Relaxed structures from a DFT study of these cases:
- Cu in place of one Ti atom 0.4 Å below the Si/Ti-terminated TiSi(210) surface; axes b < c < a
- Cu in place of one Ti atom 0.8 Å below the Si/Ti-terminated TiSi(210) surface; axes b < c < a
- Cu in place of one Ti atom 3.1 Å below the Si/Ti-terminated TiSi(210) surface; axes b < c < a
- Cu in place of one Ti atom 5.1 Å below the Si/Ti-terminated TiSi(210) surface; axes b < c < a

They can include metastable forms, forms that only their symmetry keeps from distorting, and reference structures, such as a clean host or a free molecule. Many lattices were held, and may come from another functional. Learned potentials proposed many of the starting structures, and made any amorphous part.

A slab (1 Cu, 40 Si and 39 Ti atoms), relaxed in rev-vdW-DF2 with the first 24 atoms held:
80
Lattice="10.9641 0 0 -4.5495 8.8918 0 0 0 24" pbc="T T F"
Si 2.249 3.132 5.5
Si 7.063 4.437 5.5
Si -0.026 7.578 5.5
Si 4.788 8.883 5.5
Ti 0.701 1.08 5.642
Ti 4.493 4.382 5.642
Ti -1.574 5.526 5.642
Ti 2.218 8.828 5.642
Ti 3.853 1.25 6.136
Ti 8.75 2.393 6.136
Ti 1.578 5.696 6.136
Ti 6.475 6.839 6.136
Si 6.18 2.338 6.278
Si 0.03 3.644 6.278
Si 3.905 6.785 6.278
Si -2.245 8.089 6.278
Si -0.157 1.901 7.926
Si 4.657 3.206 7.926
Si -2.432 6.347 7.926
Si 2.382 7.652 7.926
Ti 2.087 3.151 8.068
Ti 6.984 4.295 8.068
Ti -0.188 7.597 8.068
Ti 4.709 8.741 8.068
Ti 1.443 0.029 8.57
Ti 6.355 1.152 8.572
Ti -0.829 4.477 8.58
Ti 4.076 5.598 8.578
Si 3.777 1.107 8.696
Si 8.594 2.409 8.7
Si 1.497 5.559 8.701
Si 6.316 6.853 8.7
Si 2.262 1.976 10.344
Si 8.413 0.679 10.367
Si 6.137 5.124 10.37
Si -0.008 6.429 10.373
Ti -0.311 1.927 10.496
Ti 4.583 3.071 10.492
Ti -2.586 6.369 10.497
Ti 2.316 7.515 10.492
Ti 7.76 3.247 10.979
Ti 1.69 4.38 10.978
Ti 5.474 7.687 10.977
Ti -0.592 8.839 10.979
Si 6.201 1.201 11.136
Si -0.877 4.332 11.15
Si -3.162 8.773 11.137
Si 3.925 5.643 11.153
Si -0.136 0.768 12.756
Si 3.757 3.879 12.77
Si -2.41 5.225 12.763
Si 1.468 8.344 12.755
Ti 2.177 1.844 12.9
Ti 8.244 0.723 12.962
Ti 5.972 5.163 12.971
Ti -0.088 6.296 12.976
Ti 5.364 2.027 13.419
Ti -0.717 3.159 13.443
Ti -3.003 7.619 13.437
Si 1.541 4.354 13.547
Ti 3.051 6.453 13.452
Si 5.358 7.604 13.544
Si 7.654 3.166 13.554
Si -0.721 8.841 13.581
Ti -0.195 0.633 15.262
Ti 3.629 3.924 15.276
Ti -2.442 5.131 15.273
Ti 1.376 8.372 15.267
Si 1.329 2.738 15.421
Si -0.931 7.203 15.447
Si 3.933 8.37 15.447
Cu 2.752 0.789 15.538
Si 6.22 3.91 15.463
Ti 7.882 1.901 15.7
Ti 0.69 5.287 15.699
Ti 5.624 6.351 15.683
Si 5.177 1.845 16.05
Si -0.899 3.186 16.112
Si 2.997 6.289 16.121
Si -3.188 7.619 16.114

A slab (1 Cu, 40 Si and 39 Ti atoms), relaxed in rev-vdW-DF2 with the first 24 atoms held:
80
Lattice="10.9641 0 0 -4.5495 8.8918 0 0 0 24" pbc="T T F"
Si 2.249 3.132 5.5
Si 7.063 4.437 5.5
Si -0.026 7.578 5.5
Si 4.788 8.883 5.5
Ti 0.701 1.08 5.642
Ti 4.493 4.382 5.642
Ti -1.574 5.526 5.642
Ti 2.218 8.828 5.642
Ti 3.853 1.25 6.136
Ti 8.75 2.393 6.136
Ti 1.578 5.696 6.136
Ti 6.475 6.839 6.136
Si 6.18 2.338 6.278
Si 0.03 3.644 6.278
Si 3.905 6.785 6.278
Si -2.245 8.089 6.278
Si -0.157 1.901 7.926
Si 4.657 3.206 7.926
Si -2.432 6.347 7.926
Si 2.382 7.652 7.926
Ti 2.087 3.151 8.068
Ti 6.984 4.295 8.068
Ti -0.188 7.597 8.068
Ti 4.709 8.741 8.068
Ti 1.444 0.03 8.577
Ti 6.354 1.153 8.576
Ti -0.83 4.478 8.577
Ti 4.08 5.599 8.575
Si 3.773 1.114 8.695
Si 8.595 2.408 8.701
Si 1.497 5.558 8.696
Si 6.318 6.853 8.702
Si 8.411 0.679 10.367
Si 2.265 1.975 10.361
Si 6.137 5.122 10.367
Si -0.009 6.423 10.365
Ti -0.309 1.923 10.497
Ti 4.581 3.07 10.489
Ti -2.585 6.365 10.493
Ti 2.316 7.507 10.497
Ti 7.755 3.244 10.981
Ti 1.685 4.386 10.967
Ti 5.472 7.683 10.985
Ti -0.595 8.836 10.973
Si 6.196 1.204 11.141
Si -0.885 4.327 11.143
Si -3.165 8.767 11.141
Si 3.927 5.632 11.152
Si 1.473 8.334 12.743
Si -0.138 0.77 12.756
Si 3.755 3.891 12.784
Si -2.407 5.225 12.766
Ti 2.202 1.812 12.935
Ti 8.237 0.723 12.965
Ti 5.975 5.172 12.96
Ti -0.08 6.279 12.951
Ti -0.71 3.169 13.445
Ti 3.069 6.47 13.446
Ti 5.354 1.999 13.455
Si 7.645 3.168 13.548
Si 1.538 4.383 13.521
Ti -3.001 7.615 13.451
Si -0.727 8.801 13.544
Si 5.371 7.601 13.55
Cu 3.689 3.998 15.217
Ti 1.362 8.353 15.244
Ti -0.179 0.644 15.263
Ti -2.428 5.086 15.279
Si 1.347 2.775 15.383
Si 6.206 3.917 15.41
Si 3.939 8.396 15.443
Si -0.931 7.183 15.453
Ti 2.987 0.863 15.685
Ti 7.888 1.935 15.71
Ti 0.731 5.305 15.688
Ti 5.649 6.397 15.712
Si 5.327 1.813 16.135
Si -0.88 3.195 16.11
Si 3.057 6.304 16.134
Si -3.16 7.673 16.133

A slab (1 Cu, 40 Si and 39 Ti atoms), relaxed in rev-vdW-DF2 with the first 24 atoms held:
80
Lattice="10.9641 0 0 -4.5495 8.8918 0 0 0 24" pbc="T T F"
Si 2.249 3.132 5.5
Si 7.063 4.437 5.5
Si -0.026 7.578 5.5
Si 4.788 8.883 5.5
Ti 0.701 1.08 5.642
Ti 4.493 4.382 5.642
Ti -1.574 5.526 5.642
Ti 2.218 8.828 5.642
Ti 3.853 1.25 6.136
Ti 8.75 2.393 6.136
Ti 1.578 5.696 6.136
Ti 6.475 6.839 6.136
Si 6.18 2.338 6.278
Si 0.03 3.644 6.278
Si 3.905 6.785 6.278
Si -2.245 8.089 6.278
Si -0.157 1.901 7.926
Si 4.657 3.206 7.926
Si -2.432 6.347 7.926
Si 2.382 7.652 7.926
Ti 2.087 3.151 8.068
Ti 6.984 4.295 8.068
Ti -0.188 7.597 8.068
Ti 4.709 8.741 8.068
Ti 1.442 0.033 8.582
Ti 6.351 1.146 8.563
Ti -0.834 4.471 8.584
Ti 4.08 5.598 8.578
Si 3.769 1.112 8.69
Si 8.595 2.391 8.701
Si 1.496 5.559 8.696
Si 6.319 6.858 8.703
Si 8.432 0.712 10.439
Si 2.279 1.978 10.37
Si 6.137 5.127 10.37
Si -0.008 6.423 10.369
Ti -0.287 1.932 10.473
Ti 4.587 3.069 10.483
Ti -2.583 6.37 10.505
Ti 2.311 7.509 10.473
Ti 7.757 3.261 10.972
Ti 1.699 4.392 10.976
Ti 5.492 7.692 10.984
Ti -0.567 8.837 10.963
Si 6.21 1.223 11.132
Si -0.873 4.32 11.153
Si 3.926 5.659 11.151
Si -3.146 8.786 11.152
Si -0.202 0.779 12.732
Si 3.776 3.88 12.756
Si -2.4 5.226 12.775
Si 1.548 8.363 12.756
Ti 2.21 1.812 12.964
Ti 5.997 5.167 12.973
Ti -0.059 6.267 12.961
Cu 8.216 0.655 13.437
Ti -3.001 7.626 13.449
Ti 5.381 2.008 13.457
Ti -0.702 3.174 13.472
Si 1.572 4.349 13.548
Ti 3.085 6.447 13.462
Si -0.689 8.792 13.531
Si 7.674 3.147 13.566
Si 5.374 7.61 13.555
Ti -0.161 0.661 15.281
Ti 3.643 3.935 15.268
Ti -2.439 5.092 15.279
Ti 1.379 8.389 15.266
Si -0.914 7.188 15.428
Si 1.361 2.743 15.459
Si 6.225 3.943 15.467
Ti 2.999 0.844 15.674
Ti 0.712 5.287 15.693
Ti 5.645 6.388 15.681
Si 3.969 8.387 15.651
Ti 7.903 1.96 15.775
Si 5.29 1.858 16.128
Si -0.883 3.207 16.136
Si 3.008 6.29 16.126
Si -3.153 7.659 16.109

A slab (1 Cu, 40 Si and 39 Ti atoms), relaxed in rev-vdW-DF2 with the first 24 atoms held:
80
Lattice="10.9641 0 0 -4.5495 8.8918 0 0 0 24" pbc="T T F"
Si 2.249 3.132 5.5
Si 7.063 4.437 5.5
Si -0.026 7.578 5.5
Si 4.788 8.883 5.5
Ti 0.701 1.08 5.642
Ti 4.493 4.382 5.642
Ti -1.574 5.526 5.642
Ti 2.218 8.828 5.642
Ti 3.853 1.25 6.136
Ti 8.75 2.393 6.136
Ti 1.578 5.696 6.136
Ti 6.475 6.839 6.136
Si 6.18 2.338 6.278
Si 0.03 3.644 6.278
Si 3.905 6.785 6.278
Si -2.245 8.089 6.278
Si -0.157 1.901 7.926
Si 4.657 3.206 7.926
Si -2.432 6.347 7.926
Si 2.382 7.652 7.926
Ti 2.087 3.151 8.068
Ti 6.984 4.295 8.068
Ti -0.188 7.597 8.068
Ti 4.709 8.741 8.068
Ti 1.459 0.04 8.57
Ti 6.361 1.154 8.575
Ti -0.837 4.475 8.579
Ti 4.064 5.587 8.564
Si 3.783 1.118 8.7
Si 8.593 2.406 8.701
Si 1.489 5.557 8.694
Si 6.331 6.869 8.732
Si 8.412 0.68 10.365
Si 2.273 1.968 10.37
Si 6.147 5.114 10.368
Si -0.016 6.426 10.365
Ti -0.305 1.938 10.493
Ti 4.589 3.078 10.488
Ti -2.587 6.37 10.49
Ti 2.3 7.509 10.485
Cu 5.396 7.758 10.907
Ti 7.752 3.239 10.967
Ti 1.686 4.38 10.973
Ti -0.579 8.84 10.972
Si 6.202 1.203 11.139
Si -0.884 4.33 11.145
Si -3.201 8.775 11.131
Si 3.95 5.674 11.155
Si 3.744 3.886 12.75
Si -0.14 0.812 12.762
Si -2.412 5.23 12.757
Si 1.492 8.322 12.755
Ti 8.24 0.731 12.964
Ti 2.202 1.809 12.975
Ti 5.963 5.153 12.956
Ti -0.073 6.267 12.96
Ti 5.348 2.009 13.43
Ti -0.728 3.173 13.445
Si 7.643 3.163 13.538
Si 1.551 4.344 13.545
Ti 3.067 6.442 13.455
Ti -2.987 7.605 13.451
Si 5.342 7.62 13.492
Si -0.712 8.793 13.537
Ti -0.181 0.64 15.26
Ti 3.626 3.925 15.262
Ti -2.456 5.091 15.264
Ti 1.35 8.367 15.264
Si 6.209 3.926 15.435
Si -0.934 7.178 15.445
Si 3.937 8.368 15.432
Si 1.339 2.739 15.456
Ti 2.972 0.833 15.677
Ti 7.906 1.909 15.675
Ti 0.703 5.28 15.7
Ti 5.628 6.364 15.653
Si 5.274 1.842 16.1
Si -0.903 3.194 16.11
Si 3.003 6.285 16.117
Si -3.181 7.641 16.101
